Calculated properties

r²SCAN+rVV10 gives an isolated Fe adatom at a close-packed step edge of Ir(100) a distance to the nearest Ir atom at the step's foot of 2.48 Å, a net Bader charge at the bottom of the step of 0.75 e and a Hirshfeld spin moment, absolute value, at the step's foot of 3.49 μB.